DFT results

hexagonal ScW2C3 [P63/mmc]; PBEsol; K0: 297 GPa
AcCdPO [R-3m]; r2SCAN; cell volume per atom: 22 Å^3/atom
rock-salt gallium telluride; r2SCAN+rVV10; degree of current spin polarization (negative when minority-spin dominated): 0.00 %; RMS Fermi velocity vF,rms: 12.64 10⁵ m/s; ħω_p (minimum over directions): 7.77 eV; resistivity scaling figure of merit ρ0 × λ: 10.3 10⁻¹⁶ Ω m²; (ρλ)_min (best transport axis): 10.3 10⁻¹⁶ Ω m²; resistivity scaling figure of merit ρ0 × λ (worst axis): 10.3 10⁻¹⁶ Ω m²
tolovkite (IrSbS); HSE06; smallest vertical energy difference, up to 5 eV, between the electron band and the next band near the conduction band edge in HSE06: 0.04 eV; HSE06-calculated limited DOS effective mass of electrons: 2.22 m_e